Simulation summary

crystal, case, functional, result
TS3 structure on the Y–O cleavage pathway of YCl2(H2O)-OY(OH)2(H2O) (a molecular model of Y2O3) reacting with H3PO4 in water, "3 further explicit waters, etchant at 1 mol/L, a path on which the metal first binds the new group; at this point: Y-O breaks", ωB97M-V/SMD//B3LYP-D4, Y-O Wiberg bond order (bond to the leaving group) 0.08; intrinsic atomic orbital charge on the central Y 1.26 e; intrinsic atomic orbital charge on the leaving O -0.69 e
first intermediate in the aqueous cleavage of the Y-O bond of Y(OH)2(H2O)-OSi(OH)3 (a cluster model of a silicate of Y) by HF with H3O⁺, "3 further explicit waters, etchant at 1 mol/L, its parts already together, a path on which the metal first binds the new group; at this point: with the bond whole and a new group other than water on the metal", ωB97M-V/SMD//B3LYP-D4, Y-O Wiberg bond order (bond to the leaving group) 0.61; intrinsic atomic orbital charge on the central Y 1.46 e; intrinsic atomic orbital charge on the leaving O -1.00 e; Y-F Wiberg bond order (new bond) 0.51
the second intermediate in the aqueous cleavage of the Y-O bond of Y(OH)2(H2O)-OY(OH)2(H2O) (a cluster model of Y2O3) by HF2⁻, "3 further explicit waters, etchant at 1 mol/L, a path on which the metal first binds the new group; at this point: with the bond whole and a new group other than water on the metal", ωB97M-V/SMD//B3LYP-D4, Y-O Wiberg bond order (bond to the leaving group) 0.41; intrinsic atomic orbital charge on the central Y 1.44 e; intrinsic atomic orbital charge on the leaving O -0.87 e
the first intermediate in the aqueous cleavage of the Y-O bond of Y(OH)F(H2O)-OY(OH)2(H2O) (a cluster model of Y2O3) by HF2⁻, "3 further explicit waters, etchant at 1 mol/L, a path on which the metal first binds the new group; at this point: with the bond whole and a new group other than water on the metal", ωB97M-V/SMD//B3LYP-D4, Y-O Wiberg bond order (bond to the leaving group) 0.41; intrinsic atomic orbital charge on the central Y 1.44 e; intrinsic atomic orbital charge on the leaving O -0.85 e